Computed values

According to DFT-PBEsol, BaSrCuGe (R3m) has an atomic volume of 33.7 Å³/atom.

According to SCAN+rVV10, HfSi₂C₃ (Imm2) has an atomic volume of 11.9 Å³/atom.